DFT results

[MS2] cubic Cl6Rb2Si in #225: ΔEf = -1.66 eV atom⁻¹
[PBEsol+D3(BJ)] tetragonal ordered Rb0.5Na0.5MgSb in #99: ΔEf = -0.56 eV atom⁻¹
[mBEEF] PrSeF in P4/nmm (remark: doubtful: it includes the strain energy of another functional's geometry): ΔEf = -3.09 eV atom⁻¹
[MS-B86bl] Ba2AgSi in R3m: ΔEf = -0.32 eV atom⁻¹
[MACE-MPA-0 (machine-learned potential)] trigonal Co2SiSn2 in #164: ΔEf = -0.14 eV atom⁻¹
[PET-OMAD-S+D3(BJ) (machine-learned potential)] LiGaSTe in I212121: ΔEf = -0.81 eV atom⁻¹
[SevenNet-l3i5 (machine-learned potential)] tetragonal AgAu2In2Sn3 in #115: ΔEf = 0.00 eV atom⁻¹
[DFT-PBEsol] triclinic AgBr3Cl3Na2Tl in #1: ΔEf = -1.07 eV atom⁻¹
[MS-B86bl] cubic Ba2IrO6Zn in #225 (remark: not the ground state): ΔEf = -1.62 eV atom⁻¹
[DFT-HSE06] Ga5N2Sb3 in R3m: ΔEf = 0.19 eV atom⁻¹
[DFT-HSE06] tetragonal GaHf4P in #97 (remark: doubtful: it includes the strain energy of another functional's geometry): ΔEf = -0.83 eV atom⁻¹
[PET-OMat-S (machine-learned potential)] tetragonal AlMn2Pb in #107: ΔEf = 0.13 eV atom⁻¹
[BEEF-vdW] hexagonal CoGeTi in #194: ΔEf = -0.51 eV atom⁻¹
[LAK] Zr2FeRh in P4/mmm (remark: doubtful: it includes the strain energy of another functional's geometry): ΔEf = -0.36 eV atom⁻¹
[DFT-PBEsol] Mo5Si in Cmmm: ΔEf = -0.08 eV atom⁻¹
[PET-OMat-S (machine-learned potential)] Ga6AlSb7 in I-4m2: ΔEf = -0.14 eV atom⁻¹